Calculated properties

Compound, Symmetry, Case, Functional, Remark, Total magnetization of the cell [μB], Largest local magnetic moment (spin contribution) [μB]
InAl3As4, Amm2, "neutral In-on-As antisite (next to 4 Al), 32-atom cell", PBE, "doubtful: the moment doesn't fit the electron count, so bands are partly filled on this k-mesh", 0.518, 0.043
2H-WS2, P63/mmc, "Ga substituting for W, under +4.5% of biaxial strain in the (0001) plane, 1 in 8", PBE+D3(BJ), doubtful, 0.125, 0.022